DFT results

Rb2LiPO4 [Cmc21], (010) slab by r2SCAN+rVV10 -> surface energy 0.31 J/m²